{"compound": "single Sb adatom at a type-A step edge (square microfacet) of Cu(111)", "method": "r2SCAN+rVV10", "distance to the closest Cu atom at the foot of the step [Å]": 2.60, "AIM atomic charge at the step's foot [e]": 0.01, "size of the Hirshfeld local spin moment at the step foot [μ_B]": 0.00}